DFT results

Crystal	Space group	System	Theory	Remark	Energy of substitution [eV]
Li2InGaSe4	I-4, no. 82	substitutional silicon impurity at the gallium site (Si(Ga)), 1/5 substitution	PET-OMat-S (machine-learned potential)	-	0.93
Ag2HgSnTe4	I-42m, no. 121	substitutional indium impurity at the mercury site (In(Hg)), 1/4 substitution	PET-MAD-S 1.6+D3(BJ) (machine-learned potential)	-	-0.54
wurtzite GaP	P63mc	Co substituting for Ga, 1 in 18	HSE06	doubtful: it includes the strain energy of another functional's geometry	1.42
Pt2CuAl	P4/mmm, no. 123	substitutional cadmium impurity at the aluminum site (Cd(Al)), 1/8 substitution	PET-OMat-S (machine-learned potential)	-	1.89
K2B2ZrO6	R-3m, no. 166	substitutional calcium impurity at the potassium site (Ca(K)), 1/8 substitution	HSE06	doubtful: it includes the strain energy of another functional's geometry	0.80
HgIn4P4S	R3m, no. 160	substitutional selenium impurity at the sulfur site (Se(S)), 1/4 substitution	PBEsol	-	0.08
RuAl2	I4/mmm, no. 139	substitutional arsenic impurity at the ruthenium site (As(Ru)), 1/9 substitution	r2SCAN	-	4.34
β-W-type Nb3In	-	substitutional hafnium impurity at the indium site (Hf(In)), 1/8 substitution	PBEsol	-	-0.26
VCoPtPd	I-4m2, no. 119	substitutional rhodium impurity at the cobalt site (Rh(Co)), 1/8 substitution	PBEsol	doubtful	-0.33
LiLa2AuO2Se2	P-4m2, no. 115	substitutional magnesium impurity at the lithium site (Mg(Li)), 1/4 substitution	r2SCAN	-	1.55
In3B2As4Sb	P1, no. 1	substitutional selenium impurity at the arsenic site (Se(As)) (site 2 of 4), 1/16 substitution	PBEsol	doubtful	-0.24
Ba5Ga5Sn	P-6m2	Hf substituting for Ba (14-fold site), 1 in 15	PBEsol	-	1.81